Calculated properties

Compound, System, Functional, Remark, Result
amorphous HfO2 with 6.7 OH per nm², "H2O adsorbed on a full inhibitor layer of methoxytrimethylsilane (bound by SiMe3(OMe) + H* → SiC3H9* + CH4O; 2.5 per nm²), 1.19 nm² cell", transition-state theory on HSE06-D3(BJ)//r2SCAN+rVV10, r2SCAN+rVV10 missed its lab check on layers' densities and losses; one patch of a glass that a learned potential made, "k_B T² d ln k_des/dT for molecular desorption at 250 °C 0.78 eV; 150 °C rate constant for desorption as the intact molecule, as log10(k/s⁻¹) 7.3; 250 °C rate constant for desorption as the intact molecule, as log10(k/s⁻¹) 9.1; 350 °C rate constant for desorption as the intact molecule, as log10(k/s⁻¹) 10.2; 450 °C rate constant for desorption as the intact molecule, as log10(k/s⁻¹) 11.1"
W(110) (clean surface), "HfI4 adsorbed on a full inhibitor layer of aniline (bound by aniline → C6H6N* + ½ H2; 2.0 per nm²), 1.48 nm² periodic slab model", transition-state theory on r2SCAN+rVV10, "not checked against measurements; the inhibitors move aside, over an unknown barrier; with estimated vibrations", "k_B T² d ln k_des/dT for molecular desorption at 250 °C 3.36 eV; log10 A (s⁻¹), molecular desorption, 250 °C 18.8; 150 °C rate constant for desorption as the intact molecule, as log10(k/s⁻¹) -21.2; 250 °C rate constant for desorption as the intact molecule, as log10(k/s⁻¹) -13.5; 350 °C rate constant for desorption as the intact molecule, as log10(k/s⁻¹) -8.4"
Ru(0001) (clean surface), "bis(ethylcyclopentadienyl)ruthenium adsorbed on a full inhibitor layer of bis(dimethylamino)dimethylsilane (bound by SiMe2(NMe2)2 → SiC6H17N2* + ½ H2; 1.9 per nm²), less one molecule per cell,, 1.57 nm² periodic slab model", transition-state theory on rev-vdW-DF2//r2SCAN+rVV10, not checked against measurements; with estimated vibrations, "k_B T² d ln k_des/dT for molecular desorption at 250 °C 0.89 eV; 150 °C rate constant for desorption as the intact molecule, as log10(k/s⁻¹) 7.6; 250 °C rate constant for desorption as the intact molecule, as log10(k/s⁻¹) 9.7; 350 °C rate constant for desorption as the intact molecule, as log10(k/s⁻¹) 11.0"
a-SiO₂ (4.1 OH/nm²), "dimethylbis(methylcyclopentadienyl)hafnium adsorbed, 1.45 nm² periodic slab model", transition-state theory on optB88-vdW//r2SCAN+rVV10, not checked against measurements; one patch of a glass that a learned potential made; the slab has a lower form, "k_B T² d ln k_des/dT for molecular desorption at 250 °C 1.18 eV; 150 °C rate constant for desorption as the intact molecule, as log10(k/s⁻¹) 3.2; 250 °C rate constant for desorption as the intact molecule, as log10(k/s⁻¹) 5.9; 350 °C rate constant for desorption as the intact molecule, as log10(k/s⁻¹) 7.7; 450 °C rate constant for desorption as the intact molecule, as log10(k/s⁻¹) 9.0"
amorphous Si3N4 with 4.3 NH2 and 4.3 NH per nm², "1,3-diisopropylimidazol-2-ylidene adsorbed, 2.33 nm² cell", transition-state theory on HSE06-D3(BJ)//r2SCAN+rVV10, not checked against measurements; one patch of a glass that a learned potential made; the slab has a lower form, "k_B T² d ln k_des/dT for molecular desorption at 250 °C 1.10 eV; 150 °C rate constant for desorption as the intact molecule, as log10(k/s⁻¹) 4.5; 250 °C rate constant for desorption as the intact molecule, as log10(k/s⁻¹) 7.0; 350 °C rate constant for desorption as the intact molecule, as log10(k/s⁻¹) 8.7; 450 °C rate constant for desorption as the intact molecule, as log10(k/s⁻¹) 9.9"
amorphous Al2O3 with 7.2 OH per nm², "tetrakis(dimethylamido)titanium adsorbed, 1.11 nm² cell", transition-state theory on ωB97M-V//r2SCAN+rVV10, not checked against measurements; one patch of a glass that a learned potential made; the slab has a lower form, "k_B T² d ln k_des/dT for molecular desorption at 250 °C 1.54 eV; 150 °C rate constant for desorption as the intact molecule, as log10(k/s⁻¹) 4.0; 250 °C rate constant for desorption as the intact molecule, as log10(k/s⁻¹) 7.5; 350 °C rate constant for desorption as the intact molecule, as log10(k/s⁻¹) 9.9; 450 °C rate constant for desorption as the intact molecule, as log10(k/s⁻¹) 11.6"
bare Mo(110), "MoCl5 adsorbed on a full inhibitor layer of trimethylamine (bound by NMe3 → C3H8N* + ½ H2; 3.3 per nm²), less one molecule per cell,, 1.54 nm² cell", transition-state theory on r2SCAN+rVV10, not checked against measurements; with estimated vibrations, "k_B T² d ln k_des/dT for molecular desorption at 400 °C 5.71 eV; log10 A (s⁻¹), molecular desorption, 400 °C 18.1; 250 °C rate constant for desorption as the intact molecule, as log10(k/s⁻¹) -37.0; 400 °C rate constant for desorption as the intact molecule, as log10(k/s⁻¹) -24.7; 550 °C rate constant for desorption as the intact molecule, as log10(k/s⁻¹) -16.9"
a-TiO₂ (4.1 OH/nm²), "dicarbonyl(methylcyclopentadienyl)(nitrosyl)molybdenum adsorbed, 1.46 nm² periodic slab model", transition-state theory on optB88-vdW//r2SCAN+rVV10, not checked against measurements; one patch of a glass that a learned potential made, "k_B T² d ln k_des/dT for molecular desorption at 250 °C 1.01 eV; 150 °C rate constant for desorption as the intact molecule, as log10(k/s⁻¹) 6.2; 250 °C rate constant for desorption as the intact molecule, as log10(k/s⁻¹) 8.5; 350 °C rate constant for desorption as the intact molecule, as log10(k/s⁻¹) 10.0; 450 °C rate constant for desorption as the intact molecule, as log10(k/s⁻¹) 11.1"
bare Cu(111), "(cyclopentadienyl)tris(dimethylamido)hafnium adsorbed, 0.88 nm² cell", transition-state theory on optB88-vdW//r2SCAN+rVV10, not checked against measurements; crowded by its periodic images, "k_B T² d ln k_des/dT for molecular desorption at 250 °C 0.94 eV; 150 °C rate constant for desorption as the intact molecule, as log10(k/s⁻¹) 10.1; 250 °C rate constant for desorption as the intact molecule, as log10(k/s⁻¹) 12.3"
bare TiN(100), "MoCl5 adsorbed on a full inhibitor layer of butanal (bound by butanal → C4H7O* + ½ H2; 5.6 per nm²), less one molecule per cell,, 1.78 nm² cell", transition-state theory on optB88-vdW//r2SCAN+rVV10, "not checked against measurements; its electronic state is in doubt; the adsorbed precursor is ionized, so this holds only at about one per cell; with estimated vibrations", "k_B T² d ln k_des/dT for molecular desorption at 400 °C 1.53 eV; 250 °C rate constant for desorption as the intact molecule, as log10(k/s⁻¹) 2.1; 400 °C rate constant for desorption as the intact molecule, as log10(k/s⁻¹) 5.4; 550 °C rate constant for desorption as the intact molecule, as log10(k/s⁻¹) 7.5"
"hydroxylated monoclinic ZrO2(-111), with 4.5 bridging OH per nm²", "bis(ethylcyclopentadienyl)ruthenium adsorbed on a full inhibitor layer of ethanol (bound by EtOH + OH* → C2H5O* + H2O; 4.5 per nm²), 1.33 nm² cell", transition-state theory on r2SCAN+rVV10, not checked against measurements; with estimated vibrations, "k_B T² d ln k_des/dT for molecular desorption at 250 °C 0.62 eV; log10 A (s⁻¹), molecular desorption, 250 °C 18.2; 150 °C rate constant for desorption as the intact molecule, as log10(k/s⁻¹) 10.8; 250 °C rate constant for desorption as the intact molecule, as log10(k/s⁻¹) 12.2"
Ru(0001) surface covered by disordered RuO₂ with 3.8 OH/nm² (Ru native-oxide model), "HfCl4 adsorbed on a full inhibitor layer of bis(dimethylamino)dimethylsilane (bound by SiMe2(NMe2)2 + H* → SiC4H12N* + C2H7N; 1.9 per nm²), 1.57 nm² periodic slab model", transition-state theory on r2SCAN+rVV10, not checked against measurements; one patch of a glass that a learned potential made; with estimated vibrations, "k_B T² d ln k_des/dT for molecular desorption at 250 °C 0.64 eV; log10 A (s⁻¹), molecular desorption, 250 °C 18.7; 150 °C rate constant for desorption as the intact molecule, as log10(k/s⁻¹) 11.1; 250 °C rate constant for desorption as the intact molecule, as log10(k/s⁻¹) 12.6"